reaction Al(N(CH3)2)2(Cp)* → Al(N(CH3)2)(Cp)* + N(CH3)2* on Al/Cu-terminated η2-CuAl(001) (axes b < c < a); harmonic transition-state theory on RPBE//rev-vdW-DF2 (remark: an adsorbate's ring lies on the surface, and has nearly left its metal); log10 of the forward rate constant in s⁻¹ (200 °C): 11.7; log10 of the forward rate constant in s⁻¹ (300 °C): 12.4; log10 of the forward rate constant in s⁻¹ (400 °C): 12.8
Re_4 on single-layer MoTe₂, most stable cluster geometry obtained, surface reaction not included; DFT (PBEsol) (remark: the same calculation in r2SCAN+rVV10 missed its lab check; rests on an intact structure that is metastable against reacting with the surface); energy per atom relative to the bulk metal: 3.77 eV; binding energy per atom against free atoms (positive if bound): 5.02 eV; energy to split into adsorbed clusters of 2 and 2 atoms: 5.55 eV
Ti(0001) bearing 3.4 terrace Br per nm², etch step *TiBr3 + *Br → TiBr4(g) (the Ti is an adatom, and takes Br from the terrace), periodic surface cell, 1.19 nm² in area; RPBE//r2SCAN+rVV10 (remark: not checked against measurements; its electronic state is in doubt; r2SCAN+rVV10's magnetism here may be an artefact; the initial surface has a lower form); reaction energy (to the separated products): 3.60 eV; reaction energy (to the adsorbed products, before desorption): 0.12 eV
the gas-phase addition RuO4 + GeH4 → RuO2(GeH3O)(OH); transition-state theory with Eckart tunneling on ωB97M-V//ωB97X-D3(BJ) (remark: not checked against measurements; may be far slower at low pressure); log10 of the reaction probability per collision (100 °C, high-pressure limit): -7.2; log10 of the reaction probability per collision (200 °C, high-pressure limit): -6.3; log10 of the reaction probability per collision (300 °C, high-pressure limit): -5.7; log10 of the reaction probability per collision (400 °C, high-pressure limit): -5.2
HfO₂, Hf primary knock-on atom (PKA), baddeleyite-type P2_1/c (a < b < c, β = 99°), 7-fold coordinated by O, 192 atoms, T = 0 K, PKA direction ~3° from a bond line, aimed toward the bonded atom, 3° from the direction toward a bonded neighbour, 112° from c, passing 0.2 Å from the O atom 2.0 Å ahead; r2SCAN molecular dynamics; greatest kinetic energy of any other atom (after a recoil of 11.9 eV): 1.3 eV; greatest kinetic energy of any other atom (after a recoil of 17.2 eV): 2.1 eV; greatest kinetic energy of any other atom (after a recoil of 20.6 eV): 2.5 eV; greatest kinetic energy of any other atom (after a recoil of 24.8 eV): 3.3 eV; greatest kinetic energy of any other atom (after a recoil of 29.7 eV): 4.1 eV; greatest kinetic energy of any other atom (after a recoil of 35.7 eV): 5.2 eV
the aqueous equilibrium [Sn(NO3)(H2O)3]⁺ ⇌ [Sn(NO3)(OH)(H2O)] + H2O + H⁺, ligand, in any protonation state: nitrate; PBE0-D3(BJ)/SMD//B3LYP-D4 with no outer waters and a literature proton hydration energy (remark: the same calculation in ωB97M-V/SMD missed its lab check; the method's mean absolute error on like measurements is 4.1 log units); pKa at 25 °C: 0.8
an extra Ir atom in organosilicate glass (SiCOH) with one methyl group to each Si, charge 0, mean over cells; HSE06 on r2SCAN geometries (remark: not checked against measurements; the glass is a bond-switching model; a saddle is unconfirmed); barrier to migrate 10 Å from its lowest site: 2.36 eV
amorphous In-Ga-Zn oxide (In:Ga:Zn = 2:1:3), O atom (bonded to 2 In and 1 Ga; 3.04 Å from the defect) at an O vacancy (charge +2; the missing O was bonded to 3 In and 1 Ga; nearest metals In at 2.2 Å, In at 2.3 Å, In at 2.5 Å, Ga at 2.6 Å and Ga at 3.1 Å); DFT (r2SCAN) (remark: such values missed their lab check; a learned potential made the glass); quadrupole coupling C_Q of ¹⁷O: 5.01 MHz; field-gradient asymmetry η: 0.19